Computed values

orthorhombic Rh4Ni [Immm] by HSE06 hybrid DFT (remark: doubtful: it includes the strain energy of another functional's geometry) -> formation energy 0.07 eV/atom
SrLiAgO2 [P-4m2] by PBEsol+D3(BJ) (remark: doubtful: it includes the strain energy of another functional's geometry) -> formation energy -1.66 eV/atom
monoclinic Al10AsP7Sb2 [Pm] by r2SCAN meta-GGA (remark: doubtful: it includes the strain energy of another functional's geometry) -> formation energy -0.29 eV/atom
cubic Cs2MnBr6 [Fm-3m] by BLYP (remark: doubtful: it includes the strain energy of another functional's geometry) -> formation energy -1.45 eV/atom
tetragonal BaRuIrGe2 [I-4m2] by vdW-DF2 (remark: doubtful: it includes the strain energy of another functional's geometry) -> formation energy -0.45 eV/atom
orthorhombic SrMgSn [Pnma] by DFT (PBEsol) -> formation energy -0.61 eV/atom
Nb4AlSiC2 [P-6m2] by HSE06 hybrid DFT (remark: doubtful: it includes the strain energy of another functional's geometry) -> formation energy -0.68 eV/atom
cubic Hf2Ir [Fd-3m] by HSE06 hybrid DFT (remark: doubtful: it includes the strain energy of another functional's geometry) -> formation energy -0.81 eV/atom